Simulation summary

At the DFT-r2SCAN level, trigonal Mg3Si2O9H4 (P31m) shows a formation energy from the elements of -2.43 eV per atom. In experiments on Mg3Si2O9H4 (antigorite), the formation enthalpy is -4361 kJ/mol (298.15 K).